Calculated properties

r2SCAN+rVV10 run on C10H15CaNO9P2 (P-1), (001) surface, ending in H over O finished: calculated E_gap at the surface = 3.57 eV
r2SCAN+rVV10 run on Ga2SiTe (I-42d), (101) surface, ending in half a plane of Ga over Te finished: calculated E_gap at the surface = 0.80 eV
r2SCAN run on LuYO2(O2) (Cm), (010) surface, ending in LuYO2(O2) over LuYO2(O2) finished: calculated E_gap at the surface = 3.17 eV
r2SCAN run on Cu4O3(112) (I4_1/amd), outermost layer half a layer of Cu2O2, subsurface Cu2O finished: calculated E_gap at the surface = 0.32 eV
r2SCAN run on AlCd2AgO4(101) (I-42m), outermost layer half a layer of Ag, subsurface O finished: calculated E_gap at the surface = 0.28 eV
r2SCAN+rVV10 run on InSiSe3(0001) (P-31m), outermost layer 3 Se, subsurface Si finished: calculated E_gap at the surface = 1.26 eV
r2SCAN run on WYN3(110) (C2/c), outermost layer half a layer of N, subsurface Y finished: calculated E_gap at the surface = 1.92 eV
r2SCAN run on alpha-W2ErKO8(021), outermost layer O (out of 3 O), subsurface O, K, 2 O (out of 3 O) and W2O (remark: 4f levels left out) finished: calculated E_gap at the surface = 3.34 eV
r2SCAN run on W2YLiO8(011) (P2/c), outermost layer O, subsurface half a layer of Li2O2 and W finished: calculated E_gap at the surface = 4.05 eV
r2SCAN+rVV10 run on C16H20CoN14S2(010) (P-1), outermost layer H (out of 3 H), subsurface 2 H (out of H2N2), C (out of CH), C, H (out of CH), 2 N (out of H2N2), 2 H (out of 3 H) and CHN finished: calculated E_gap at the surface = 1.53 eV
r2SCAN+U run on V2Sc2O7(010) (P-1), outermost layer O, subsurface O, Sc, V, O and O finished: calculated E_gap at the surface = 0.72 eV
r2SCAN+U run on CrGeWO6(110) (P4_2nm), outermost layer 3 O, subsurface Cr2Ge2W2O6 finished: calculated E_gap at the surface = 0.74 eV
r2SCAN+rVV10 run on K2Na3SiP3 (Pnma), (101) surface, ending in Na over P finished: calculated E_gap at the surface = 0.63 eV
r2SCAN run on FeMo3S4 (P-1), (010) surface, ending in FeS over S finished: calculated E_gap at the surface = 0.46 eV
r2SCAN run on BaW2TeO9 (P21), (001) surface, ending in Ba over O finished: calculated E_gap at the surface = 3.68 eV
r2SCAN run on VBaTlO4(001) (Pnma), outermost layer Ba, subsurface 2 O finished: calculated E_gap at the surface = 3.70 eV
r2SCAN run on orthorhombic YLaO3(001) (Pnma), outermost layer 2 O, subsurface O finished: calculated E_gap at the surface = 3.73 eV
r2SCAN+U run on CoAs2O6(10-11) (P-31m), outermost layer O, subsurface O and As finished: calculated E_gap at the surface = 2.79 eV
r2SCAN+U run on SrZnNiP2O8(010) (P-1), outermost layer Zn, subsurface O, O, O, P and O finished: calculated E_gap at the surface = 3.48 eV
r2SCAN run on half-Heusler RhTiSb(100), outermost layer half a layer of Rh, subsurface TiSb finished: calculated E_gap at the surface = 0.00 eV
r2SCAN+rVV10 run on BaCaSiS4 (P21/m), (010) surface, ending in half a plane of S over BaCaSiS2 finished: calculated E_gap at the surface = 2.99 eV
r2SCAN run on CuCaBaO3(11-1) (C2/m), outermost layer Ba, subsurface O finished: calculated E_gap at the surface = 0.69 eV
r2SCAN run on Hg2CuBS4(100) (I-4), outermost layer S, subsurface S finished: calculated E_gap at the surface = 0.44 eV
r2SCAN run on Ga2SrS4(010) (Cccm), outermost layer half a layer of Sr, subsurface S finished: calculated E_gap at the surface = 3.14 eV
r2SCAN+U run on CoTm2BaO5(001) (Pnma), outermost layer Co, subsurface 2 O (remark: 4f levels left out) finished: calculated E_gap at the surface = 2.19 eV
r2SCAN run on GeS2(101) (I-42d), outermost layer half a layer of S, subsurface S and Ge finished: calculated E_gap at the surface = 2.17 eV
r2SCAN+rVV10 run on Th(C2O4)2·2H2O (C2/c), (011) surface, ending in 4 O over O finished: calculated E_gap at the surface = 3.18 eV
r2SCAN run on Ca2PO3N(100) (Pnma), outermost layer CaN, subsurface half a layer of O, P and Ca finished: calculated E_gap at the surface = 2.87 eV
r2SCAN run on Tl3PO4(13-40) (P6_3), outermost layer half a layer of Tl2O2, subsurface 2 Tl, PO, 2 O, half a layer of Tl2O2 and 2 Tl finished: calculated E_gap at the surface = 2.97 eV
r2SCAN run on AlMnSm3S7(11-20) (P6_3), outermost layer Sm, subsurface SmS2 (remark: 4f levels left out) finished: calculated E_gap at the surface = 1.74 eV
r2SCAN+U run on VSnO4(100) (Cmmm), outermost layer O, subsurface SnVO2 finished: calculated E_gap at the surface = 1.02 eV
r2SCAN run on IrLaO3(100) (Pnma), outermost layer 2 O, subsurface La finished: calculated E_gap at the surface = 0.41 eV